Calculated properties

the surface reaction BH2N(CH3)2_ads → N(CH3)2_ads + BH2_ads over Mo(321) was studied in harmonic transition-state theory on rev-vdW-DF2 (remark: this method missed its lab check on barriers), where its log10 k_fwd (s⁻¹) at 200 °C equals 4.6, its log10 k_fwd (s⁻¹) at 300 °C equals 6.2, its log10 k_fwd (s⁻¹) at 400 °C equals 7.4, its log10 of the reverse rate coefficient in s⁻¹ per surface site at 300 °C, for unit coverages of the reacting species equals -0.5 and its log10 of the reactive sticking coefficient at 300 °C equals 0.0.
the reaction Ru(C6H6)(chd)* + O* → Ru(cyclo[CH2CHCHCHCHCH])(C6H6)* + OH* on Ru(0001) precovered with 7.5 O per nm² (1.59 nm² cell, chd: 1,3-cyclohexadiene) was studied in harmonic transition-state theory on rev-vdW-DF2 (remark: this method missed its lab check on clean surfaces' barriers; may be too fast, as any rise to the separated fragments isn't counted), where its log10 k_fwd (s⁻¹ per site, unit coverages) at 200 °C equals -1.1, its log10 k_fwd (s⁻¹ per site, unit coverages) at 300 °C equals 1.4 and its log10 k_fwd (s⁻¹ per site, unit coverages) at 400 °C equals 3.2.